Compound  Space group  Case  Method  Result
Hg2Bi intermetallic  P6/mmm  -  GGA-PBE  atomic volume 28.0 Å3/atom
rock-salt tin telluride  Fm-3m  on the lattice of PbTe  GGA-PBEsol  mean nearest-neighbor separation 3.221 Å; mean bond length between the Sn site and its 6 nearest neighbours 3.221 Å
ordered NiS0.5Se0.5  P3m1  -  revTPSS  mean density of states in a window of roughly ±0.2 eV centred on EF 0.835 states/eV per atom; average band velocity magnitude at EF 4.030 10⁵ m/s
MgZnSSe  R3m  -  PET-OMAD-S (machine-learned potential)  atomic volume 22.5 Å3/atom